crystal & symmetry & system & theory & remark & result \\
\hline
barium platinum phosphide (BaPtP2) & P2/m, no. 10 & - & r²SCAN+SOC & - & density of states N(E) averaged over approximately EF ± 0.4 eV 0.104 states/eV per atom \\
ordered PtS0.5Se1.5 & - & aluminum substituting for platinum (next to 6 Se) in a sheet, 1 in 12 & PBEsol & - & substitutional energy -0.44 eV \\
iron nickel germanide (FeNiGe4) & Cmmm, no. 65 & - & r2SCAN & - & volume per atom 16.9 Å³/atom \\
yttrium chromium platinum silicide (Y2CrPt3Si4) & P-4m2, no. 115 & neutral hydrogen at an interstitial site, 30-atom cell & PBEsol & - & density of states N(E) averaged over approximately EF ± 0.4 eV 0.398 states/eV per atom; degree of spin polarisation around EF -5.68 %; total magnetization of the cell 6.351 Bohr magnetons; highest spin magnetic moment among all atomic sites 2.133 Bohr magnetons \\
intermetallic HfVAl2 & P4/mmm, no. 123 & neutral vacant vanadium site, 32-atom cell & r2SCAN & - & density of states N(E) averaged over approximately EF ± 0.4 eV 0.665 states/eV per atom \\
TiWN & I41md & (110) surface, 8.9 Å film & r2SCAN & - & calculated energy gap 0.00 eV \\
PdPtSb2 & P-3m1 & (10-10) surface, 7.1 Å film & HSE06 & doubtful: it includes the strain energy of another functional's geometry & γ_surf 0.77 J/m² \\
ordered ZnS0.6Se0.4 & R3m, no. 160 & phosphorus substituting for sulfur (site 2 of 3), 11.1% P & r2SCAN & - & a-axis length 3.880 Å; c 47.90 Å; ⟨d⟩ from the doped site to its 4 NNs 2.311 Å; relative variation of the volume per atom 0.164 % \\
Ag2S3Si & Cc, no. 9 & cadmium substituting for silver (site 1 of 2), 1 in 12 & HSE12 & - & calculated largest gap near EF 1.442 eV; calculated energy of the lowest unoccupied state relative to the highest occupied state 0.898 eV; total magnetization of the cell 0.999 Bohr magnetons; highest spin magnetic moment among all atomic sites 0.200 Bohr magnetons \\
V5Mo2 & - & (100) film, about 9 Å thick ({332} on the underlying cubic axes), with Cr for the outermost V & HISS & - & density of states N(E) averaged over approximately EF ± 0.2 eV 0.608 states/eV per atom \\
MgZrGa6 & P4/mmm & neutral Ga-on-Mg antisite, 32-atom cell, from the pure elements & r2SCAN & - & ΔEf 0.91 eV \\
strontium aluminum niobate (Sr2AlNbO6) & Fm-3m, no. 225 & germanium substituting for aluminum, 1 in 4 & r²SCAN+D3(BJ) & doubtful: it includes the strain energy of another functional's geometry & substitutional energy 5.66 eV \\
tantalum tungsten molybdenum nitride (TaW3MoN5) & P3m1, no. 156 & neutral oxygen at an interstitial site, 40-atom cell & r2SCAN & - & maximum host-atom displacement 0.715 Å \\
CaSc2Pt3 & P4/mmm & - & PET-MAD-S 1.6 (machine-learned potential) & - & formation energy per atom -1.24 eV/atom \\
potassium silver antimonide (K3Ag3Sb2) & R-3m, no. 166 & bismuth substituting for antimony, 1 in 8 & r²SCAN+D4 & - & calculated largest gap near EF 1.398 eV; calculated energy of the lowest unoccupied state relative to the highest occupied state 1.398 eV \\
CaAu10Cu2 & P-1 & neutral Au-on-Cu antisite, 26-atom cell & r2SCAN & - & density of states N(E) averaged over approximately EF ± 0.4 eV 0.258 states/eV per atom \\